Calculated properties

Calculations on Ca$_{2}$Ni$_{4}$ZnSb$_{3}$ [P$\bar{4}$m2, No. 115] with r2SCAN yield a volumetric mass density of 6.65 g/cm³.

With r2SCAN, we obtain for EuGa$_{2}$ [P6/mmm, No. 191] a per-atom electron population of the occupied Eu(5d) states of 1.5, an occupied Eu 5d band center relative to the Fermi level of -2.47 eV, a per-atom electron population of the occupied Eu(4f) states of 6.8, an occupied Eu 4f band center relative to the Fermi level of -0.28 eV, a per-atom electron population of the occupied Ga(4s) states of 1.0 and an occupied Ga 4s band center relative to the Fermi level of -6.60 eV.